{"formula": "antifluorite Li2O", "case": "uniaxially strained by +2.4% along [110]", "xc": "PBEsol", "lowest zone-center optical phonon frequency (negative if imaginary) [1/cm]": 406.3, "lattice thermal conductivity (κxx + κyy + κzz)/3 at 300 K [W/mK]": 16.97, "Tr(κL)/3 at 300 K with zero isotopic mass variance [W/mK]": 17.39}
{"formula": "rhombohedral magnesium cadmium zinc sulfide (MgCdZn3S5)", "sg": "R3m", "case": "(0001) plane strained biaxially by +2%", "xc": "PBEsol", "lowest zone-center optical phonon frequency (negative if imaginary) [1/cm]": 35.11, "orientationally averaged electronic relative permittivity εr,∞": 5.725, "directionally averaged long-wavelength refractive index": 2.393, "optical anisotropy Δn (ne − no)": -0.048}